Simulation summary

Li$_3$LaBi$_2$, (10$\bar{1}$0)-cut slab, film thickness ~12 Å
functional: LDA (VWN)
remark: doubtful: the gap is so narrow that the bands may be crossed or inverted
theoretical lowest direct bandgap: 0.186 eV